{"compound": "Nb3SrBa2O9", "space_group": "P-3m1, trigonal", "method": "MACE-MPA-0 (machine-learned potential)", "remark": "without LO-TO splitting", "highest optical phonon frequency at Γ [cm⁻¹]": 575}
{"compound": "WSSe", "space_group": "P-6m2, hexagonal", "method": "PBE+D3(BJ)", "elastic constant C33 [GPa]": 66.96, "elastic constant C44 [GPa]": 22.62, "Poisson's ratio (Voigt–Reuss–Hill average)": 0.193}